{"formula": "free pair of neutral lutetium and tantalum atoms", "case": "head-on approach along the lowest potential curve found, at the stated c.m. energy", "xc": "scalar-relativistic LDA", "remark": "not checked against measurements; lacks spin-orbit coupling, which matters here", "internuclear separation at closest approach for E = 1 eV [Å]": 1.839, "internuclear separation at closest approach for E = 3 eV [Å]": 1.761, "internuclear separation at closest approach for E = 10 eV [Å]": 1.608, "internuclear separation at closest approach for E = 30 eV [Å]": 1.422, "internuclear separation at closest approach for E = 100 eV [Å]": 1.181}
{"formula": "the reaction Rh(Me-amd)(CO)2* → Rh(Me-amd)(CO)* + CO* on Rh(111) precovered with 10.2 Si per nm²", "case": "1.57 nm² cell, Me-amd: N,N'-dimethylacetamidinate", "xc": "RPBE//rev-vdW-DF2", "remark": "the barrier may be too high, as the path starts above the reactants' lowest state", "apparent activation barrier, referenced to the gas-phase reactant [eV]": -0.86}